First-principles data

crystal & system & functional & remark & formation energy of the Mo self-interstitial atom (SIA) [eV] \\
\hline
Mo self-diffusion along the coincidence interface of Mo(110) with Ti(0001) & commensurate 15:14 supercell, rotated 0.4°, with Ti strained 1.4%/-0.6% & RPBE & the same calculation in r2SCAN missed its lab check; an idealized interface; may depend on the cell's width; metastable, as the host can rebuild around the defect; the interface's composition is only metastable; not relaxed in its magnetic state & -0.61 \\